MoPt3Se8 (C2/m)
functional: BEEF-vdW
density of states within about 0.4 eV of the Fermi level: 0.390 states/eV per atom

Ta4MoSe10 (Cm)
functional: rVV10
density of states within about 0.4 eV of the Fermi level: 0.509 states/eV per atom

MoWTl2O8 (Immm)
functional: PBEsol
density of states within about 0.4 eV of the Fermi level: 0.299 states/eV per atom

Cu$_2$C$_3$S$_3$ (P$\bar{1}$)
functional: BEEF-vdW
density of states within about 0.4 eV of the Fermi level: 0.226 states/eV per atom